Formula & Symmetry & Theory & Result \\
\hline
AsSiV$_6$ & Pm-3 & r²SCAN & ΔH$_f$ -0.53 eV/atom \\
C$_3$Y$_4$ & I-43d & r²SCAN & mean Bader charge on yttrium atoms 1.71 e; mean Bader charge on carbon atoms -2.28 e \\
Bi$_3$LaO$_{12}$Ti$_3$ & Pc & r²SCAN shifted to the HSE06 gap & direct absorption onset at α = 1 μm⁻¹ 4.22 eV; computed offset of the absorption onset above the band gap 0.34 eV; direct absorption onset at α = 10 μm⁻¹ 4.57 eV; direct absorption coefficient at 589 nm 0.00 per μm; theoretical maximum power conversion efficiency of a 0.5 μm thick solar cell from direct absorption 0.0 % \\
Fe3RhO & Pm-3m & r²SCAN & Fe 3d partial density of states at the Fermi level per eV per Fe atom 1.08; Rh 4d partial density of states at the Fermi level per eV per Rh atom 0.34; O 2p partial density of states at the Fermi level per eV per O atom 0.14 \\